DFT results

Rh4Si3Sb [Pm] was studied in r2SCAN, where its plasma energy equals 3.44 eV, its rms Fermi velocity ⟨v_F²⟩^(1/2) equals 5.74 ×10⁵ m/s, its ρ_0λ product equals 25.9 ×10⁻¹⁶ Ω m², its minimum plasma frequency equals 1.68 eV, its Drude plasma energy (maximum over directions) equals 5.21 eV and its resistivity–mean free path product along the best axis equals 12.3 ×10⁻¹⁶ Ω m². Sc4SbN3 [P63/mmc] was studied in r2SCAN, where its plasma energy equals 4.46 eV, its rms Fermi velocity ⟨v_F²⟩^(1/2) equals 5.59 ×10⁵ m/s, its ρ_0λ product equals 15.6 ×10⁻¹⁶ Ω m², its minimum plasma frequency equals 2.92 eV, its Drude plasma energy (maximum over directions) equals 5.06 eV and its resistivity–mean free path product along the best axis equals 12.7 ×10⁻¹⁶ Ω m². Within r2SCAN, NiLa2C4 [Ibam] is found to have a plasma energy of 2.56 eV, an rms Fermi velocity ⟨v_F²⟩^(1/2) of 3.91 ×10⁵ m/s, a ρ_0λ product of 30.6 ×10⁻¹⁶ Ω m², a minimum plasma frequency of 2.05 eV, a Drude plasma energy (maximum over directions) of 3.08 eV and a resistivity–mean free path product along the best axis of 22.7 ×10⁻¹⁶ Ω m². V6AuSn [Amm2] was studied in r2SCAN, where its plasma energy equals 1.92 eV, its rms Fermi velocity ⟨v_F²⟩^(1/2) equals 1.81 ×10⁵ m/s, its ρ_0λ product equals 26.7 ×10⁻¹⁶ Ω m², its minimum plasma frequency equals 1.58 eV, its Drude plasma energy (maximum over directions) equals 2.18 eV and its resistivity–mean free path product along the best axis equals 21.2 ×10⁻¹⁶ Ω m². Within r2SCAN+rVV10, YBaSe2 [R-3m] is found to have a plasma energy of 4.21 eV, an rms Fermi velocity ⟨v_F²⟩^(1/2) of 7.06 ×10⁵ m/s, a ρ_0λ product of 20.3 ×10⁻¹⁶ Ω m², a minimum plasma frequency of 4.11 eV, a Drude plasma energy (maximum over directions) of 4.26 eV and a resistivity–mean free path product along the best axis of 19.8 ×10⁻¹⁶ Ω m². Y2B3C [Pmm2] was studied in r2SCAN, where its plasma energy equals 4.83 eV, its rms Fermi velocity ⟨v_F²⟩^(1/2) equals 6.87 ×10⁵ m/s, its ρ_0λ product equals 14.9 ×10⁻¹⁶ Ω m², its minimum plasma frequency equals 4.40 eV, its Drude plasma energy (maximum over directions) equals 5.40 eV and its resistivity–mean free path product along the best axis equals 11.7 ×10⁻¹⁶ Ω m². Within r2SCAN, ZnAu2Ni [P4mm] is found to have a plasma energy of 6.43 eV, an rms Fermi velocity ⟨v_F²⟩^(1/2) of 7.37 ×10⁵ m/s, a ρ_0λ product of 9.39 ×10⁻¹⁶ Ω m², a minimum plasma frequency of 6.09 eV, a Drude plasma energy (maximum over directions) of 7.06 eV and a resistivity–mean free path product along the best axis of 8.74 ×10⁻¹⁶ Ω m². Within r2SCAN, NiMg3 [P42/mnm] is found to have a plasma energy of 4.13 eV, an rms Fermi velocity ⟨v_F²⟩^(1/2) of 4.79 ×10⁵ m/s, a ρ_0λ product of 15.3 ×10⁻¹⁶ Ω m², a minimum plasma frequency of 3.79 eV, a Drude plasma energy (maximum over directions) of 4.29 eV and a resistivity–mean free path product along the best axis of 14.1 ×10⁻¹⁶ Ω m². Within r2SCAN, Ga2Pd8S [C2/m] is found to have a plasma energy of 3.47 eV, an rms Fermi velocity ⟨v_F²⟩^(1/2) of 4.19 ×10⁵ m/s, a ρ_0λ product of 18.8 ×10⁻¹⁶ Ω m², a minimum plasma frequency of 2.61 eV, a Drude plasma energy (maximum over directions) of 4.48 eV and a resistivity–mean free path product along the best axis of 12.3 ×10⁻¹⁶ Ω m². Sn4RuBa [I4/mcm] was studied in r2SCAN, where its plasma energy equals 1.64 eV, its rms Fermi velocity ⟨v_F²⟩^(1/2) equals 3.81 ×10⁵ m/s, its ρ_0λ product equals 73.2 ×10⁻¹⁶ Ω m², its minimum plasma frequency equals 1.55 eV, its Drude plasma energy (maximum over directions) equals 1.79 eV and its resistivity–mean free path product along the best axis equals 63.0 ×10⁻¹⁶ Ω m². Y5In2Te2 [Cmce] was studied in r2SCAN+rVV10, where its plasma energy equals 1.46 eV, its rms Fermi velocity ⟨v_F²⟩^(1/2) equals 2.40 ×10⁵ m/s, its ρ_0λ product equals 59.8 ×10⁻¹⁶ Ω m², its minimum plasma frequency equals 1.32 eV, its Drude plasma energy (maximum over directions) equals 1.52 eV and its resistivity–mean free path product along the best axis equals 52.1 ×10⁻¹⁶ Ω m². GaIrCoHf [F-43m] was studied in r2SCAN, where its plasma energy equals 3.43 eV, its rms Fermi velocity ⟨v_F²⟩^(1/2) equals 4.91 ×10⁵ m/s and its ρ_0λ product equals 21.8 ×10⁻¹⁶ Ω m².